Calculated properties

Crystal, Symmetry, Method, N K-edge linear dichroism [Mb], E_CBM − E_peak for the first N K-edge XANES peak (BSE) [eV]
MoNOF7, P1, BSE on r2SCAN, 25.84, 8.1
(H3O)NO3, R-3, BSE on r2SCAN, 21.73, 7.0
La(CO3)(NO3), P-6m2, BSE on r2SCAN, 20.78, 5.6
Zn(NO2)F3, P63/m, BSE on r2SCAN, 23.24, 8.9
(NO2)(SO3F), R3m, BSE on r2SCAN, 23.29, 9.3
Nd(NO3)(OH)2, P-1, BSE on r2SCAN, 21.33, 6.2
MgSc3NOF12, R3m, BSE on r2SCAN, 26.40, 9.6
(NO2)MoOF5, Cm, BSE on r2SCAN, 23.15, 8.7